DFT results

| Formula | Case | Method | Remark | log10 of the equilibrium site occupancy (fraction of sites) by the intact molecule at 400 °C, neglecting reactions |
|---|---|---|---|---|
| amorphous SiO2 surface with an OH density of 4.1 nm⁻² | MoCl5 adsorbed on a full inhibitor layer of butyltrihydroxysilane (bound by Si(nBu)(OH)3 + H* → SiC4H11O2* + H2O; 2.8 per nm²), 1.45 nm² surface unit cell, gas-phase pressure of 10 Pa | transition-state theory on r2SCAN+rVV10 | not checked against measurements; one patch of a glass that a learned potential made; the slab has a lower form; with estimated vibrations | -5.3 |